First-principles data

According to HSE06-D3(BJ)//r²SCAN+rVV10, the etch step (*O)SiF3 + HF(g) + NH3(g) → *OH + NH3(g) + SiF4(g) (HF breaking the last Si-O back bond, with NH3 as the proton's relay; once the site has reacted with 2 HF) on amorphous SiO2 with an OH coverage of 4.1 nm⁻² (initial bond lengths at one Si site: Si–F 1.56, 1.57, 1.57 Å, Si–O 1.60 Å, cell area 1.45 nm²) (remark: r2SCAN+rVV10 missed its lab check on barriers; one patch of a glass that a learned potential made; one site of one small amorphous model; the surface is metastable, as it has a lower form) has an activation barrier from an intermediate of 0.54 eV, a transition-state energy vs. reactants at infinite separation of -0.94 eV, an activation energy of the reverse reaction, measured from an intermediate of 0.54 eV and an overall activation barrier including product desorption (maximum energy increase from any state to a subsequent one) of 1.31 eV.

At the HSE06-D3(BJ)//r²SCAN+rVV10 with a ωB97M-V cluster correction level, the reaction F* + H* → HF(g) (recombinative desorption) at the two atoms of one dimer (Si-F and Si-H) on (001)-oriented Si with an otherwise H-saturated 2×1 surface reconstruction (2.36 nm² supercell) (remark: r2SCAN+rVV10 missed its lab check on barriers; the saddle may be that of another motion) shows an activation energy of 2.98 eV, a reverse energy barrier from the product state before desorption of -0.02 eV and an overall E_a (max. rise from any state to a later state, incl. desorption) of 3.26 eV.

According to optB88-vdW//r²SCAN+rVV10, the reaction C11H19O2* + H* → Hthd at a full inhibitor layer of 2,2,6,6-tetramethyl-3,5-heptanedione (enol) (bound by Hthd + OH* → C11H19O2* + H2O; 1.8 per nm²) on amorphous Al2O3 with 7.2 OH per nm² (1.11 nm² cell) (remark: r2SCAN+rVV10 missed its lab check on layers' densities and losses; crowded by its periodic images; one patch of a glass that a learned potential made; the slab has a lower form) has an activation barrier of 1.36 eV.

According to HSE06-D3(BJ)//r²SCAN+rVV10, the reaction O-H* + MoF6 → O-MoF5* + HF on β-Si3N4(0001) with 6.0 OH and 6.0 NH per nm² (1.50 nm² cell) (remark: r2SCAN+rVV10 missed its lab check on barriers; includes a surface proton's move; the slab has a lower form) has an activation energy E_a referenced to the adsorbed state of 1.13 eV.

According to HSE06-D3(BJ)//r²SCAN+rVV10, the reaction GeH4(g) → GeH3* + H* (dissociative adsorption) at the two atoms of one dimer (bare Si and bare Si) on clean Ge(001)-2×1 terminated by a monolayer of Si (2.56 nm² surface cell) (remark: r2SCAN+rVV10 missed its lab check on barriers) has an E_a (relative to the adsorbed state) of 0.34 eV, a saddle-point energy relative to the separated reactants of -0.21 eV, a reverse barrier height E_b,rev of 2.24 eV and an overall kinetic barrier (largest cumulative energy climb between any state and a later one) of 0.34 eV.